Computed values

## V2Zr2GeSi (P4mm, #99)
r2SCAN results
magnitude of e²qQ/h at the Ge site: 2.43 MHz
max. NQR freq. (Ge): 0.405 MHz
EFG V_zz (Si): -0.61 ×10²¹ V/m²
electric field gradient asymmetry η at the silicon nucleus: 0.00

## Hf2GeSb (R3m, #160)
r2SCAN results
magnitude of e²qQ/h at the Sb site: 27.6 MHz
max. NQR freq. (Sb): 8.28 MHz

## Sr3ZnAl (Cmcm)
r²SCAN+rVV10 results
magnitude of e²qQ/h at the Al site: 1.46 MHz
max. NQR freq. (Al): 0.432 MHz

## Bi2GaZr6 (P-62m, #189)
r2SCAN results
magnitude of e²qQ/h at the Bi site: 69.4 MHz
max. NQR freq. (Bi): 11.6 MHz

## NaH2AsO4·H2O (P21/m)
r²SCAN+rVV10 results
magnitude of e²qQ/h at the As site: 71.8 MHz
max. NQR freq. (As): 36.8 MHz

## HfTa8Nb2 (C2/m)
r2SCAN results
magnitude of e²qQ/h at the Nb site: 12.7 MHz
max. NQR freq. (Nb): 2.11 MHz

## HfNiCl6 (P-31c, #163)
r²SCAN+U+rVV10 results
magnitude of e²qQ/h at the Hf site: 180 MHz
max. NQR freq. (Hf): 38.5 MHz
EFG V_zz (Cl): -7.52 ×10²¹ V/m²
electric field gradient asymmetry η at the chlorine nucleus: 0.45
magnitude of e²qQ/h at the Cl site: 14.8 MHz
max. NQR freq. (Cl): 7.67 MHz

## BiPd9Sc2 (P4/mmm, #123)
r2SCAN results
magnitude of e²qQ/h at the Bi site: 98.8 MHz
max. NQR freq. (Bi): 16.5 MHz

## BaCaZn4 (Immm)
r2SCAN results
magnitude of e²qQ/h at the Ca site: 0.807 MHz
max. NQR freq. (Ca): 0.156 MHz
EFG V_zz (Zn): 7.18 ×10²¹ V/m²
electric field gradient asymmetry η at the zinc nucleus: 0.13
magnitude of e²qQ/h at the Zn site: 21.2 MHz
max. NQR freq. (Zn): 6.33 MHz

## KGdW2O8 (C2/c)
r2SCAN results
magnitude of e²qQ/h at the Gd site: 182 MHz
max. NQR freq. (Gd): 95.4 MHz
EFG V_zz (W): 32.0 ×10²¹ V/m²
electric field gradient asymmetry η at the tungsten nucleus: 0.46

## MnBa3Sb2O9 (C2/c, #15)
r²SCAN+U results
magnitude of e²qQ/h at the Sb site: 27.7 MHz
max. NQR freq. (Sb): 8.02 MHz

## NbZr2Sc3N6 (C2/m, #12)
r2SCAN results
magnitude of e²qQ/h at the Nb site: 9.46 MHz
max. NQR freq. (Nb): 1.53 MHz

## BaSrPd (P3m1)
r²SCAN+rVV10 results
magnitude of e²qQ/h at the Sr site: 4.79 MHz
max. NQR freq. (Sr): 0.799 MHz
EFG V_zz (Pd): -0.20 ×10²¹ V/m²
electric field gradient asymmetry η at the palladium nucleus: 0.00
magnitude of e²qQ/h at the Pd site: 3.12 MHz
max. NQR freq. (Pd): 0.935 MHz

## CeK2RbBr6 (P21/c, #14)
r²SCAN+U results
magnitude of e²qQ/h at the K site: 1.61 MHz
max. NQR freq. (K): 0.859 MHz

## BiMnSn2Te5 (P21)
r²SCAN+rVV10 results
magnitude of e²qQ/h at the Mn site: 13.6 MHz
max. NQR freq. (Mn): 3.89 MHz

## NiHo5Sb2 (Pnma, #62)
r²SCAN+rVV10 results
magnitude of e²qQ/h at the Sb site: 73.2 MHz
max. NQR freq. (Sb): 20.2 MHz